DFT results

A defect pair of an arsenic-on-nitrogen substitution and the gallium vacancy in wurtzite GaN (charge -2, spin 1/2, about Cs symmetry, nucleus: Ga with 4 N at 1.94 to 1.95 Å, 5.41 Å from the atom with the most spin, mean of 2 alike) was studied in DD-PBE0 on HSE06 geometries (remark: the isotropic part lacks core polarization), where its isotropic hyperfine parameter a(⁶⁹Ga) equals 14.2 MHz and its Ga-69 dipolar hyperfine constant A_dip (A∥ = A_iso + 2A_dip) equals 1.46 MHz. N on O's site in β-Ga2O3 (C2/m) (charge +2, spin 1/2, on the O site with 3 Ga at a mean 1.91 Å, about C1 symmetry, nucleus: Ga with 5 O at 1.90 to 2.00 Å, 2.98 Å from the atom with the most spin) was studied in DD-PBE0 on HSE06 geometries (remark: the isotropic part lacks core polarization), where its isotropic hyperfine parameter a(⁶⁹Ga) equals -11.6 MHz and its Ga-69 dipolar hyperfine constant A_dip (A∥ = A_iso + 2A_dip) equals 1.41 MHz. The fluorine interstitial in InGaZnO4 (P2/m) (Ga and Zn ordered in rows, charge +2, spin 3/2, about Cs symmetry, nucleus: Ga with 5 O at 1.89 to 2.10 Å, 1.9 Å from the atom with the most spin) was studied in PBEsol on HSE06 geometries (remark: the isotropic part lacks core polarization), where its isotropic hyperfine parameter a(⁶⁹Ga) equals -24.2 MHz and its Ga-69 dipolar hyperfine constant A_dip (A∥ = A_iso + 2A_dip) equals -0.32 MHz.